DFT results

Calculations on Pd2Si (P-62m) with DFT (r2SCAN) yield a 298 K rms displacement ⟨u_c²⟩^(1/2) of palladium atoms of 0.087 angstrom, a u_rms of Pd perpendicular to c at 298 K of 0.102 angstrom, a 298 K rms displacement ⟨u_c²⟩^(1/2) of silicon atoms of 0.105 angstrom and a u_rms of Si perpendicular to c at 298 K of 0.079 angstrom.
Calculations on NaLiSe (#62) with DFT (r2SCAN) yield an RMS atomic displacement (Se, a axis, 298 K) of 0.103 angstrom, a u_rms(Se) along b at 298 K of 0.099 angstrom and a 298 K rms displacement ⟨u_c²⟩^(1/2) of selenium atoms of 0.108 angstrom.
Calculations on Ba7Bi(BO3)6 (#148) with DFT (r2SCAN) yield a 298 K rms displacement ⟨u_c²⟩^(1/2) of barium atoms of 0.095 angstrom, a u_rms of Ba perpendicular to c at 298 K of 0.110 angstrom, a 298 K rms displacement ⟨u_c²⟩^(1/2) of bismuth atoms of 0.089 angstrom, a u_rms of Bi perpendicular to c at 298 K of 0.083 angstrom, a 298 K rms displacement ⟨u_c²⟩^(1/2) of boron atoms of 0.089 angstrom and a u_rms of B perpendicular to c at 298 K of 0.098 angstrom.
Calculations on Ti3Ge (#82) with DFT (r2SCAN) yield a 298 K rms displacement ⟨u_c²⟩^(1/2) of titanium atoms of 0.077 angstrom, a u_rms of Ti perpendicular to c at 298 K of 0.076 angstrom, a 298 K rms displacement ⟨u_c²⟩^(1/2) of germanium atoms of 0.068 angstrom and a u_rms of Ge perpendicular to c at 298 K of 0.076 angstrom.
Calculations on RhSnS (#14) with DFT (r2SCAN) yield an RMS atomic displacement (S, a axis, 298 K) of 0.070 angstrom, a u_rms(S) along b at 298 K of 0.067 angstrom and a 298 K rms displacement ⟨u_c²⟩^(1/2) of sulfur atoms of 0.068 angstrom.
Calculations on Cs2PdH4 (#136) with r2SCAN+rVV10 yield a 298 K rms displacement ⟨u_c²⟩^(1/2) of cesium atoms of 0.195 angstrom, a u_rms of Cs perpendicular to c at 298 K of 0.180 angstrom, a 298 K rms displacement ⟨u_c²⟩^(1/2) of palladium atoms of 0.173 angstrom, a u_rms of Pd perpendicular to c at 298 K of 0.158 angstrom, a 298 K rms displacement ⟨u_c²⟩^(1/2) of hydrogen atoms of 0.219 angstrom and a u_rms of H perpendicular to c at 298 K of 0.234 angstrom.
With DFT (r2SCAN), we obtain for Sr6Y2Al4O15 (C2) an RMS atomic displacement (Al, a axis, 298 K) of 0.069 angstrom, a u_rms(Al) along b at 298 K of 0.066 angstrom, a 298 K rms displacement ⟨u_c²⟩^(1/2) of aluminum atoms of 0.064 angstrom, an RMS atomic displacement (O, a axis, 298 K) of 0.103 angstrom, a u_rms(O) along b at 298 K of 0.109 angstrom and a 298 K rms displacement ⟨u_c²⟩^(1/2) of oxygen atoms of 0.102 angstrom.
Calculations on MgZnTe2 (#122) with r2SCAN+rVV10 yield a 298 K rms displacement ⟨u_c²⟩^(1/2) of magnesium atoms of 0.136 angstrom, a u_rms of Mg perpendicular to c at 298 K of 0.131 angstrom, a 298 K rms displacement ⟨u_c²⟩^(1/2) of zinc atoms of 0.129 angstrom, a u_rms of Zn perpendicular to c at 298 K of 0.133 angstrom, a 298 K rms displacement ⟨u_c²⟩^(1/2) of tellurium atoms of 0.117 angstrom and a u_rms of Te perpendicular to c at 298 K of 0.116 angstrom.
With DFT (r2SCAN), we obtain for Ba2Ru3O10 (#12) an RMS atomic displacement (Ba, a axis, 298 K) of 0.090 angstrom, a u_rms(Ba) along b at 298 K of 0.088 angstrom, a 298 K rms displacement ⟨u_c²⟩^(1/2) of barium atoms of 0.087 angstrom, an RMS atomic displacement (Ru, a axis, 298 K) of 0.056 angstrom, a u_rms(Ru) along b at 298 K of 0.067 angstrom and a 298 K rms displacement ⟨u_c²⟩^(1/2) of ruthenium atoms of 0.064 angstrom.
With DFT (r2SCAN), we obtain for Na2Cu2Si4O11 (#2) an RMS atomic displacement (Na, a axis, 298 K) of 0.110 angstrom, a u_rms(Na) along b at 298 K of 0.115 angstrom, a 298 K rms displacement ⟨u_c²⟩^(1/2) of sodium atoms of 0.163 angstrom, an RMS atomic displacement (Cu, a axis, 298 K) of 0.079 angstrom, a u_rms(Cu) along b at 298 K of 0.075 angstrom and a 298 K rms displacement ⟨u_c²⟩^(1/2) of copper atoms of 0.094 angstrom.
Calculations on BaCa2Si3O9 (P-1) with DFT (r2SCAN) yield an RMS atomic displacement (Ba, a axis, 298 K) of 0.092 angstrom, a u_rms(Ba) along b at 298 K of 0.105 angstrom, a 298 K rms displacement ⟨u_c²⟩^(1/2) of barium atoms of 0.085 angstrom, an RMS atomic displacement (Ca, a axis, 298 K) of 0.086 angstrom, a u_rms(Ca) along b at 298 K of 0.094 angstrom and a 298 K rms displacement ⟨u_c²⟩^(1/2) of calcium atoms of 0.085 angstrom.
With DFT (r2SCAN), we obtain for BaMg2S3 (#71) an RMS atomic displacement (S, a axis, 298 K) of 0.105 angstrom, a u_rms(S) along b at 298 K of 0.092 angstrom and a 298 K rms displacement ⟨u_c²⟩^(1/2) of sulfur atoms of 0.094 angstrom.